First-principles data

HSE predicts that Y₂ZrScP₂ (Immm) has a formation energy of -1.15 eV per atom.